Computed values

monoclinic In6Al2P5Sb3 (Pm), V_In⁰ (site 6 of 6), 32-atom simulation cell by HSE06 (remark: doubtful: the moment doesn't fit the electron count, so bands are partly filled on this k-mesh) → computed gap between filled and empty levels 0.000 eV, net spin moment of the cell 1.75 μB, largest spin moment on one atom 0.296 μB
chalcopyrite cadmium tin phosphide (I-42d), Er substitutional on Sn, 1/8 substitution by HSE06 → computed gap between filled and empty levels 0.000 eV